Computed values

* CuInSeS(11-1) in Cc, Cu termination above Se, from the bulk band edges: hybrid DFT (HSE06) electron affinity (EA) 4.8 eV